Simulation summary

Calculations on the reaction Si-H* + Cu(acac)2 → Si-Cu(acac)* + Hacac (ligand exchange on a hydrogen-ended surface) on H-terminated Si(100)-(2×1) with one H per dimer atom (surface supercell of 1.18 nm²) with transition-state theory on HSE06-D3(BJ)//r2SCAN+rVV10 (remark: not checked against measurements; crowded by its periodic images) yield a log10 of the rate constant of crossing the barrier in s⁻¹ (from the adsorbed state, 100 °C) of -5.4, a log10 of the rate constant of crossing the barrier in s⁻¹ (from the adsorbed state, 200 °C) of -1.6, a log10 of the rate constant of crossing the barrier in s⁻¹ (from the adsorbed state, 300 °C) of 1.0 and a log10 of the rate constant of crossing the barrier in s⁻¹ (from the adsorbed state, 400 °C) of 2.7.

With rev-vdW-DF2, we obtain for substitutional Se at one S site next to a vacant S site in the same S plane of freestanding single-layer 2H-WS$_2$ (remark: not checked against measurements) a binding energy (positive if they attract) (between neutral defects) of 0.02 eV.

Calculations on anatase TiO2 (I41/amd) with Si on 3.12% of the Ti sites (9.1×10²⁰ cm⁻³) (periodic array of neutral dopants, at the undoped r2SCAN lattice, no spin-orbit coupling) with LAK on r2SCAN geometries (remark: not checked against measurements; other states lie between the host-like edges) yield a calculated gap between the doped cell's filled and empty bands (at the sampled k-points) of 2.650 eV.

Calculations on cleavage fracture on a (100) plane decorated with Hf_Mo substitutional defects in molybdenum (Im$\bar{3}$m) (Hf coverage 2.52 atoms nm⁻² or 1 per 4 primitive 1×1 cells, no net cell charge, cleavage through a 1.58 Å interlayer gap) with r2SCAN meta-GGA (remark: not checked against measurements; r2SCAN probably overstates the clean faces' magnetism) yield a change in the rigid work of separation per Hf atom (from the pure crystal's) of -0.78 eV, a peak traction (in rigid separation) of 41.0 GPa and a relative change in the peak traction (from the pure crystal's) of -4.4 %.

With RPBE//rev-vdW-DF2, we obtain for N$_2$H$_4$(ad) → NH$_2$NH(ad) + H(ad) on Cp/Ir(111) (Cp precoverage 1.9 × 10¹⁴ cm⁻²) (A = 1.61 nm²) (remark: not checked against measurements; the layer has a lower arrangement that the search missed) a reaction energy (each species adsorbed separately) of 0.11 eV.

Calculations on the gas-phase dissociative ionization e⁻ + RhCp(NCMe) → Rh(NCMe) + Cp⁺ + 2 e⁻ (NCMe: acetonitrile) with PBE0-D3(BJ)//ωB97X-D3(BJ) (remark: not checked against measurements) yield a thermochemical threshold energy at 0 K of 11.71 eV.

With r2SCAN meta-GGA, we obtain for an extra Rh atom in amorphous Y2Si2O7 (charge +2, mean over cells' lowest sites) (remark: a learned potential made the glass) a Bader charge of Rh of 1.01 e and a net spin moment of 1 μB.

With optB88-vdW//rev-vdW-DF2, we obtain for SiH3SiHSiH3 adsorbed on Si-terminated C54-TiSi2(111) precovered with 3.9 (Cp) per nm² (A = 1.82 nm²) (remark: the same calculation in rev-vdW-DF2 missed its lab check on clean surfaces; the layer rearranges into a higher form than its reference, and a lower one may exist; the layer has a lower arrangement that the search missed) a formation energy (against SiH4(g) and H2(g)) of 0.98 eV.

Calculations on a C atom (bonded to 3 H and Si; one of 3 alike) of intact adsorbed SiMe3(NMe2) on hydroxylated wurtzite ZnO(0001) with a bridging OH density of 5.6 × 10¹⁴ cm⁻² (adsorbate coverage of 0.92 per nm²) with PBEsol ΔSCF on r2SCAN+rVV10 geometries (remark: not checked against measurements; the slab has an unscreened polarization field; a bond of the surface opens) yield a core-level C 1s binding-energy shift (relative to C bonded to 3 H and Si in gaseous SiMe3(NMe2)) of -1.35 eV.

With r2SCAN+rVV10, we obtain for a loss peak (mostly the rock of CH3 bonded to C) in the infrared difference spectrum (after less before, reacting groups only, field normal to the surface, 20 cm-1 line width) of the step ZnEt* → Zn* + Et* (earlier: ZnEt2 dissociates at its bond to Et) on adsorbate-free Ru(0001) (simulation cell of 1.0 nm²) (remark: such values missed their lab check in r2SCAN+rVV10; the product may have lower forms) a harmonic wavenumber of 1144 cm-1.

With optB86b-vdW on r2SCAN geometries, we obtain for interstitial Pd in TaN (P-6m2) (remark: not checked against measurements; it pushes an atom of N off its site) a solution energy (against bulk Pd) of 11.77 eV.

With r2SCAN meta-GGA, we obtain for a Ga atom (bonded to 5 O; 3.79 Å from the defect) at interstitial H (charge -1; as H on metal; nearest metals Ga at 1.6 Å, In at 1.9 Å, Ga at 2.9 Å, In at 3.3 Å and Ga at 3.4 Å) in amorphous In-Ga-Zn oxide (In:Ga:Zn = 2:3:1) (remark: such values missed their lab check; a learned potential made the glass; usually not the lowest form at this charge; includes a lasting rearrangement of the glass) a quadrupole coupling C_Q of ⁷¹Ga of -9.1 MHz and a field-gradient asymmetry η of 0.44.

Calculations on the band of the O-H stretch of hydrogen-bonded OH bonded to two Hf (one mode per cell) at the reacting site before the step O-H* + AlMe3 → O-AlMe2* + CH4 on OH-covered monoclinic HfO$_2$($\bar{1}$11) (2.3 terminal OH nm⁻², 2.3 bridging OH nm⁻²) (simulation cell of 1.3 nm²) with r2SCAN+rVV10 (remark: not checked against measurements) yield an infrared intensity (per cell, field normal to the surface) of 38 km/mol.

Calculations on an O atom (bonded to 1 In and 2 Zn; 3.36 Å from the defect) at an O vacancy (charge 0; the missing O was bonded to 1 In and 2 Zn; nearest metals Zn at 1.4 Å, Zn at 1.7 Å, In at 1.9 Å, Zn at 3.4 Å and Zn at 3.5 Å) in amorphous In-Zn oxide (In:Zn = 1:1) with r2SCAN meta-GGA (remark: not checked against measurements; a learned potential made the glass; with the core hole its sign may differ) yield an initial-state O 1s binding-energy shift (relative to its element's mean in the defect-free film) of -0.47 eV and an initial-state O 1s binding-energy shift (relative to the same atom without the defect) of -0.07 eV.

With r2SCAN molecular dynamics, we obtain for a struck N lattice atom in disilicon dinitride oxide (sinoite-type, a > b > c, coordinated by 3 Si, 200-atom cell, T = 0 K, initial velocity along [-0.17 1 -0.64], 54° from a bond vector toward a neighbor, aimed to miss the Si atom 1.0 Å ahead by 1.4 Å, one run at a recoil energy of 17.2 eV) a distance of the struck atom from its site (at 2.92 fs) of 0.44 Å, a distance of the struck atom from its site (at 3.66 fs) of 0.54 Å, a distance of the struck atom from its site (at 5.18 fs) of 0.73 Å, a distance of the struck atom from its site (at 7.68 fs) of 1.02 Å, a distance of the struck atom from its site (at 11.63 fs) of 1.38 Å and a distance of the struck atom from its site (at 18.15 fs) of 1.79 Å.

With LAK on r2SCAN geometries, we obtain for an O atom (bonded to 3 Ga; 3.43 Å from the defect) at an O vacancy (charge +2; the missing O was bonded to 3 Ga; nearest metals Ga at 1.9 Å, Ga at 1.9 Å, Ga at 2.0 Å, Ga at 3.1 Å and Ga at 3.2 Å) in amorphous Ga$_2$O$_3$ (remark: such values missed their lab check; a learned potential made the glass) a quadrupole coupling C_Q of ¹⁷O of 3.95 MHz.

With G0W0@ωB97X-D3(BJ)//ωB97X-D3(BJ), we obtain for gaseous SnMe3(OAc) (name: (acetato)trimethyltin) (remark: not checked against measurements) a binding energy of occupied level 14 (counted from the highest, with levels of like energy grouped) of 22.1 eV, a binding energy of occupied level 15 (counted from the highest, with levels of like energy grouped) of 22.6 eV, a binding energy of occupied level 16 (counted from the highest, with levels of like energy grouped) of 23.9 eV, a binding energy of occupied level 17 (counted from the highest, with levels of like energy grouped) of 29.9 eV and a binding energy of occupied level 18 (counted from the highest, with levels of like energy grouped) of 32.7 eV.

With r2SCAN with half a core hole, we obtain for the mean spectrum of 8 random O atoms in amorphous In-Zn oxide (In:Zn = 2:1) (defect-free, quenched sample 2, 1 eV broadening, energy scale calibrated to ZnO's measured peak) (remark: not checked against measurements; a learned potential made the glass) a peak cross-section of the O K-edge absorption (1st of 2 peaks) of 1.02 Mb and a peak cross-section of the O K-edge absorption (2nd of 2 peaks) of 0.78 Mb.

Calculations on a C atom (in CH3Ga; bonded to 3 H and Ga) of reacted GaMe3 (split into CH3Ga (on Pd) and 2 × CH3 (on Pd)) on adsorbate-free Pd(111) (adsorbate coverage of 0.95 per nm²) with r2SCAN ΔSCF on r2SCAN+rVV10 geometries (remark: its lab check passed, but had no case like this; other products may be lower) yield a core-level C 1s binding energy (from the Fermi level, calibrated to one measured line) of 283.56 eV.

With DD-r2SCAN, we obtain for a C–Sc defect pair (CSi–ScSi) in 4H-carborundum (lowest-energy configuration for each charge state) (remark: not checked against measurements) a relaxation volume (charge -1, Fermi level at the valence band top) of -0.1 Å³, a relaxation volume (charge -1, Fermi level at the conduction band bottom) of -0.6 Å³, a slope of the formation energy with tensile biaxial strain in the (001) plane (charge -1, Fermi level at the valence band top) of -31 meV/%, a slope of the formation energy with tensile strain under uniaxial stress along [100] (charge -1, Fermi level at the valence band top, minimum over orientations) of -48 meV/% and a slope of the formation energy with tensile strain under uniaxial stress along [100] (charge -1, Fermi level at the valence band top, maximum over orientations) of 12 meV/%.

With HISS, we obtain for H interstitial near the interfaces of ZrO$_2$ on SiO$_2$ on Si(001) (1.0 Å inside the amorphous ZrO$_2$ layer from interface 3 (second SiO$_2$/ZrO$_2$ boundary), coordinated by 1 O when q = +1 and by 2 Zr when q = -1) (remark: one site in one model; the H stays a proton, with its electrons on the stack's own atoms; not converged with the cell's size; its depth differs with its charge; the same calculation in HSE06 missed its lab check) an effective correlation energy U (charge 0) of -2.69 eV.

Calculations on a Zr atom (bonded to 3 N and 5 C, and to O of the surface) of intact adsorbed ZrCp(NMe2)3 on dehydrated a-SiO$_2$ surface carrying free OH groups (1.4 per nm²) alongside strained, exposed Si atoms (adsorbate coverage of 0.69 per nm²) with r2SCAN ΔSCF on r2SCAN+rVV10 geometries (remark: not checked against measurements; one small patch, and a learned potential made the glass; the surface is metastable, as it has a lower form; partly dissociated, with a bond stretched by over 18%; at best metastable, as a reacted form is lower; less sure for a transition metal in a compound) yield a core-level Zr 3d5/2 binding-energy shift (relative to Zr bonded to 3 N and 5 C in gaseous ZrCp(NMe2)3) of 2.07 eV, an initial-state part of the Zr 3d5/2 shift (relative to Zr bonded to 3 N and 5 C in gaseous ZrCp(NMe2)3) of 2.75 eV and a final-state (screening) part of the Zr 3d5/2 shift (relative to Zr bonded to 3 N and 5 C in gaseous ZrCp(NMe2)3) of -0.68 eV.

With rev-vdW-DF2, we obtain for the decomposition of surface-bound CHC(O)CHCO to surface-bound CC(O)CHCO and hydrogen adatom on Rh(100) (remark: not checked against measurements) a reaction energy (each species adsorbed separately) of 0.04 eV.

Calculations on the gas-phase protonolysis Sb(N(CH$_3$)$_2$)3 + CH$_3$OH → Sb(N(CH$_3$)$_2$)2(CH$_3$O) + HN(CH$_3$)$_2$ with transition-state theory with Eckart tunneling on PBE0-D3(BJ)//ωB97X-D3(BJ) (remark: the same calculation in ωB97M-V missed its lab check on rates) yield a log10 of the rate constant in cm³ molecule⁻¹ s⁻¹ (100 °C, high-pressure limit) of -15.6, a log10 of the rate constant in cm³ molecule⁻¹ s⁻¹ (200 °C, high-pressure limit) of -15.4, a log10 of the rate constant in cm³ molecule⁻¹ s⁻¹ (300 °C, high-pressure limit) of -15.2 and a log10 of the rate constant in cm³ molecule⁻¹ s⁻¹ (400 °C, high-pressure limit) of -15.1.